First-principles data

| Crystal | Method | Remark | Rate per path of exchange with a surface atom (25 °C) [s⁻¹] | Rate per path of exchange with a surface atom (100 °C) [s⁻¹] | Rate per path of exchange with a surface atom (250 °C) [s⁻¹] | Rate per path of exchange with a surface atom (400 °C) [s⁻¹] |
|---|---|---|---|---|---|---|
| isolated Mn adatom on Cu(110) under 1.5% biaxial compressive strain | transition-state theory on r²SCAN+rVV10 | not checked against measurements; the prefactor is assumed, and may be tenfold off | 3.7e+08 | 2.1e+09 | 1.5e+10 | 4.4e+10 |
| isolated Ru adatom on one Cu layer pseudomorphic with Pt(111) | transition-state theory on RPBE with r²SCAN+rVV10's prefactor | not checked against measurements; the adatom is metastable, as it's lower once it enters or rearranges the surface; it's partly embedded in the top layer; functionals disagree on its spin; the added element's arrangement is assumed; the prefactor is assumed, and may be tenfold off; only a scale, as the barrier is under 3 kT | 8.2e+11 | 1.1e+12 | 1.6e+12 | 1.9e+12 |
| isolated Co adatom on Au(111) under 3% biaxial tensile strain | transition-state theory on r²SCAN+rVV10 | not checked against measurements; the prefactor is assumed, and may be tenfold off | 160000 | 4.6e+06 | 2.2e+08 | 1.9e+09 |
| a single Co adatom on one layer of pseudomorphic Cu on Ir(111) | transition-state theory on RPBE with r²SCAN+rVV10's prefactor | not checked against measurements; the search for paths was incomplete; the added element's arrangement is assumed; the prefactor is assumed, and may be tenfold off | 820 | 66000 | 1e+07 | 1.6e+08 |
| a single Re adatom on Ni(100) | transition-state theory on r²SCAN+rVV10 with RPBE's prefactor | this method missed its lab check on barriers; the adatom is metastable, as it's lower once it enters or rearranges the surface; the prefactor is assumed, and may be tenfold off | 5e-05 | 0.13 | 940 | 130000 |
| single W adatom on Mo(110) with Pd in a quarter of its top layer | transition-state theory on RPBE with r²SCAN+rVV10's prefactor | not checked against measurements; the added element's arrangement is assumed; the prefactor is assumed, and may be tenfold off | 0.012 | 8.4 | 15000 | 930000 |
| Co monomer on Al(110) | transition-state theory on RPBE with r²SCAN+rVV10's prefactor | the same calculation in r2SCAN+rVV10 missed its lab check on barriers; the adatom is metastable, as it's lower once it enters or rearranges the surface; the prefactor is assumed, and may be tenfold off | 700000 | 1.7e+07 | 6.8e+08 | 5.2e+09 |
| Ta monomer on Mg(0001) | transition-state theory on PBEsol with r²SCAN+rVV10's prefactor | the same calculation in r2SCAN+rVV10 missed its lab check on barriers; the prefactor is assumed, and may be tenfold off; only a scale, as the barrier is under 3 kT | 1.1e+11 | 1.8e+11 | 3.2e+11 | 4.3e+11 |
| Fe monomer on Pd(100) | transition-state theory on r²SCAN+rVV10 with PBEsol's prefactor | this method missed its lab check on barriers; the slab's magnetism may be an artefact; the prefactor is assumed, and may be tenfold off | 7.0 | 1600 | 790000 | 2.5e+07 |